Compound	System	Functional	Remark	Fermi energy relative to the Si VBM at which charge states +2 and +1 are equally stable [eV]
interstitial oxygen near the interface between HfSiO₄ and Si(001)	0.5 Å into the Si from interface 2, the lower (001) face of Si against HfSiO4, bonded to 3 Si at charge +2, bonded to 2 Si at charge -2	HISS	one site in one model; a metastable level in HSE06; not converged with the cell's size; its depth differs with its charge; the same calculation in HSE06 missed its lab check	0.30